Simulation summary

Compound  System  Functional  Remark  Workfunction [eV]
CsCl-type MnV(1 1 0)  d_slab = 6.0 Å  GGA-PBE  doubtful  4.78